DFT results

Compound & Symmetry & System & Theory & Formation energy of a 5 nm particle, from slabs that a learned potential relaxed and DFT didn't [eV per atom] \\
\hline
tetragonal Ge1 Li1 P4 Tl1 Zn1 & I-4 & face: (0 0 1) & r²SCAN, with faces that a learned potential relaxed and DFT didn't & -0.127 \\